With DFT-r2SCAN, we obtain for C_i^{0} in Ti3Pd5 [Ibam] (32-atom cell) a largest host-atom relaxation distance of 0.464 Å. With DFT-r2SCAN, we obtain for Te_Se (6-fold site) in Sc6ZrSe8 [I4/mmm] (1 in 16) an electronic DOS in a window of about ±0.4 eV centered on the Fermi energy of 0.555 states/eV per atom. Calculations on a free-standing 2D crystal of GaTeSiAs [P3m1] (4 layers) with HSE06+D3 (remark: doubtful) yield a calculated minimum direct energy gap of 0.700 eV. Calculations on the (010) face of Sn2Te5 [C2/m] (6.4 Å film) with DFT-r2SCAN yield an ionization potential of 4.47 eV. Calculations on In2HfCl2Br4 [C2/m] with DFT-HSE06 yield a lattice parameter a of 12.79 Å, a b-axis lattice constant of 7.570 Å, a unit cell dimension c of 7.715 Å, a ρ_calc of 4.401 g/cm^3, a ⟨dNN⟩ of 2.725 Å and a conventional unit-cell parameter β of 126.2 degrees. Calculations on CaCu2GeSe4 [I-42m] with DFT-HSE06 yield a cell volume per atom of 24.3 Å^3/atom. Calculations on Cd substituting for Cu in Ni3Cu [C2/m] (1 in 9) with DFT-PBEsol yield an electronic DOS in a window of about ±0.4 eV centered on the Fermi energy of 1.282 states/eV per atom, a spin polarisation near the Fermi level of -54.82 % and a largest local spin magnetic moment μ_spin of 0.664 μ_B. Calculations on Pb_Mo (site 2 of 4) in W3Mo5 [P4mm] (1 in 20) with DFT-r2SCAN yield a lattice parameter a of 4.483 Å, a unit cell dimension c of 6.350 Å, a mean distance between the dopant and its 8 nearest neighbours of 2.836 Å and a volume change per atom of 1.289 %. With DFT-HSE06, we obtain for Mn_Nb in NbAu2 [P6/mmm] (1 in 9) (remark: doubtful) a M_tot per cell of 4.558 μ_B. With DFT (LDA), we obtain for a free-standing 2D crystal of Hf2PSe2 [R-3m] (2 layers) an electronic DOS in a window of about ±0.2 eV centered on the Fermi energy of 0.306 states/eV per atom. With DFT-r2SCAN, we obtain for the (001) face of KLiCu2Cl4 [I222] (12.0 Å film) an ionization potential of 5.36 eV. Calculations on CaRhN [P42/mmc] with DFT-PBEsol yield an electronic DOS in a window of about ±0.4 eV centered on the Fermi energy of 0.430 states/eV per atom.